At the r²SCAN level, Hf4TiN4 (space group I4/m) shows a shear modulus of 125 GPa and a Young's modulus of 318 GPa.
At the r²SCAN level, RbHf4N5 (space group R-3m) shows a shear modulus of 103 GPa and a Young's modulus of 260 GPa.